## an O vacancy near the interface of amorphous HfO2 on amorphous InGa3Zn2O8, 0.1 Å into the amorphous HfO2 from interface 2, total charge +1, reaction: H in the O vacancy → the vacancy + H on a nearby anion
HISS + transition-state theory with a kT/h prefactor results
remark: one path at one site in one model; not checked against measurements
order of magnitude, log10(k/s⁻¹), of the forward rate with zero-point vibrational energy correction at 125 °C: -6.2
order of magnitude, log10(k/s⁻¹), of the forward rate with zero-point vibrational energy correction at 400 °C: 1.8

## a regular C-C bond near the interface of SiO2 on the polar faces of 4H-SiC (model 4), 1.1 Å into the 4H-SiC from interface 1, the Si face, (0001), of 4H-SiC against SiO2, total charge +1, reaction: among the atoms of C-H-C, a step that breaks C-H and forms C-C and O-H
HSE06 + transition-state theory with a kT/h prefactor results
remark: one path at one site in one model; a more direct path may be much lower; not checked against measurements
order of magnitude, log10(k/s⁻¹), of the forward rate with zero-point vibrational energy correction at 125 °C: -3.8
order of magnitude, log10(k/s⁻¹), of the forward rate with zero-point vibrational energy correction at 400 °C: 3.2